Computed values

amorphous HfO2 with 6.7 OH per nm², reaction O-[C6H11]* + HfCp(NMe2)3 → O-Hf(C5H5)(NMe2)2* + [C6H11]NMe2 (HfCp(NMe2)3 = (cyclopentadienyl)tris(dimethylamido)hafnium) at a full inhibitor layer of 3-hexyne (bound by hexyne + H* → C6H11*; 2.5 per nm²), 1.19 nm² cell, gas at 10 Pa
functional: transition-state theory on optB88-vdW//r2SCAN+rVV10
remark: not checked against measurements; a higher saddle may lie on the way; an unconfirmed saddle; one patch of a glass that a learned potential made; with estimated vibrations
log10 of the first-order rate constant for reaction of the adsorbed species, in s⁻¹, at 250 °C: -14.9

non-crystalline SiO2 with 4.1 surface OH groups per square nanometer, reaction O-[C8H11O2Si]* + Ru(EtCp)2 → O-Ru(EtCp)* + [C8H11O2Si]EtCp (Ru(EtCp)2 = bis(ethylcyclopentadienyl)ruthenium) at a full inhibitor layer of trimethoxy(phenyl)silane (bound by SiPh(OMe)3 + H* → SiC8H11O2* + CH4O; 2.1 per nm²), 1.45 nm² cell, gas at 10 Pa
functional: transition-state theory on rev-vdW-DF2//r2SCAN+rVV10
remark: not checked against measurements; a higher saddle may lie on the way; from a constrained structure, not a true saddle; one patch of a glass that a learned potential made; the slab has a lower form; with estimated vibrations
log10 of the first-order rate constant for reaction of the adsorbed species, in s⁻¹, at 250 °C: -26.5

non-crystalline Al2O3 with 7.2 surface OH groups per square nanometer, reaction O-H* + MoCl5 → O-MoCl4* + HCl at a full inhibitor layer of butylphosphonic acid (bound by BuPO3H2 + OH* → PC4H10O3* + H2O; 5.4 per nm²), less one molecule per cell,, 1.11 nm² cell, gas at 10 Pa
functional: transition-state theory on rev-vdW-DF2//r2SCAN+rVV10
remark: not checked against measurements; from a constrained structure, not a true saddle; one patch of a glass that a learned potential made; the reference layer relaxed to a lower form; the slab has a lower form; the true top may be higher; with estimated vibrations
log10 of the first-order rate constant for reaction of the adsorbed species, in s⁻¹, at 400 °C: -7.1

amorphous Si3N4 with 4.3 NH2 and 4.3 NH per nm², reaction [C2H3O2]* + RuCpEt(CO)2 → [C2H3O2]Ru(C5H5)Et(CO)* + CO (RuCpEt(CO)2 = dicarbonyl(cyclopentadienyl)(ethyl)ruthenium) at a full inhibitor layer of acetic acid (bound by AcOH + NH2* → C2H3O2* + NH3; 4.3 per nm²), less one molecule per cell,, 1.16 nm² cell, gas at 10 Pa
functional: transition-state theory on ωB97M-V//r2SCAN+rVV10
remark: not checked against measurements; an unconfirmed saddle; its edge-sharing tetrahedra may be unusually reactive; one patch of a glass that a learned potential made; the slab has a lower form; with estimated vibrations
log10 of the first-order rate constant for reaction of the adsorbed species, in s⁻¹, at 250 °C: -14.8

clean Ru(0001), reaction RuO4 → RuO3* + O* at a full inhibitor layer of butylphosphonic acid (bound by BuPO3H2 → PC4H10O3* + ½ H2; 5.7 per nm²), 1.57 nm² cell, gas at 10 Pa
functional: transition-state theory on optB88-vdW//r2SCAN+rVV10
remark: not checked against measurements; each molecule is taken to wait as the bound ion; from a constrained structure, not a true saddle; includes a rearrangement of the surface; the adsorbed precursor is ionized, so this holds only at about one per cell; the inhibitors move aside, over an unknown barrier; the reference layer relaxed to a lower form; the top may be a constrained point on the way into the layer; with estimated vibrations
log10 of the first-order rate constant for reaction of the adsorbed species, in s⁻¹, at 250 °C: -15.5

bare W(110), reaction [C3H9O3Si]* + HfCp(NMe2)3 → NMe2* + [C3H9O3Si]Hf(C5H5)(NMe2)2* (HfCp(NMe2)3 = (cyclopentadienyl)tris(dimethylamido)hafnium) at a full inhibitor layer of trimethoxy(phenyl)silane (bound by SiPh(OMe)3 → SiC9H13O3* + ½ H2; 1.3 per nm²), 1.48 nm² cell, gas at 10 Pa
functional: transition-state theory on rev-vdW-DF2//r2SCAN+rVV10
remark: not checked against measurements; with estimated vibrations
log10 of the first-order rate constant for reaction of the adsorbed species, in s⁻¹, at 250 °C: -15.0

clean Mo(110), reaction Ru(EtCp)2 → Ru(EtCp)* + EtCp* (Ru(EtCp)2 = bis(ethylcyclopentadienyl)ruthenium) at a full inhibitor layer of pyridine (bound by pyridine → C5H4N* + ½ H2; 4.6 per nm²), 1.54 nm² cell, gas at 10 Pa
functional: transition-state theory on optB88-vdW//r2SCAN+rVV10
remark: not checked against measurements; from a constrained structure, not a true saddle; with estimated vibrations
log10 of the first-order rate constant for reaction of the adsorbed species, in s⁻¹, at 250 °C: -51.7